First-principles data

Task: estimate the M05-2X result for ordered Ga0.5Al0.25In0.25As0.75Sb0.25 (Cm).
Answer: computed band gap 2.9 eV

Task: estimate the HSE06 result for Cu2PbTe3 (Cm).
Answer: computed band gap 0.0 eV

Task: estimate the BEEF-vdW result for the MgLaSc2Pd4(11-20) surface (R-3m) (11.4 Å slab).
Answer: computed band gap 0.0 eV

Q: What does PBEsol give for the AgNiS2(11-20) surface (P6_3/mmc) (8.3 Å slab)?
A: The computed band gap is 0.0 eV.

Q: What does HSE06 give for the CuIn2AsS2(100) surface (I-4m2) (8.1 Å slab)?
A: The computed band gap is 0.7 eV.

Q: What does HSE06 give for the SrPt2Zn4(100) surface (P4_2/mnm) (11.5 Å slab)?
A: The computed band gap is 0.0 eV.

Task: estimate the HSE06+D3 result for TaNb2Se6H3 (Cm).
Answer: computed band gap 2.1 eV

Task: estimate the HSE06 result for a (110) film of Mg2Sc3Ni2 (about 11 Å thick (on the ordered crystal's own axes)).
Answer: computed band gap 0.0 eV

Task: estimate the PBEsol+DMFT result for the Ni3Cu2(10-11) surface (R-3m) (6.4 Å slab).
Answer: computed band gap 0.0 eV

Task: estimate the HISS+SOC result for the SrAgBi(110) surface (F-43m) (12.5 Å slab).
Answer: computed band gap 0.5 eV

Task: estimate the HSE06 result for the Fe3Co(100) surface (P4/nmm) (5.6 Å slab).
Answer: computed band gap 0.0 eV

Q: What does HSE06 give for ordered Y2OsNiSi0.5Ge3.5 (Cm)?
A: The computed band gap is 0.0 eV.

Q: What does HSE03 give for Ca2RuGa (R3m)?
A: The computed band gap is 0.0 eV.

Task: estimate the HSE06 result for ordered NiCoSi0.75Ge0.25 (Pm).
Answer: computed band gap 0.0 eV

Q: What does HSE06 give for the SrLa2(110) surface (I4/mmm) (7.9 Å slab)?
A: The computed band gap is 0.0 eV.

Q: What does r2SCAN give for the CsNa2CuS2(100) surface (I4/mmm) (7.4 Å slab) (remark: doubtful: the cells may differ in a second way, such as a distortion that only some of them made, so their differences needn't come from the stated change)?
A: The computed band gap is 1.8 eV.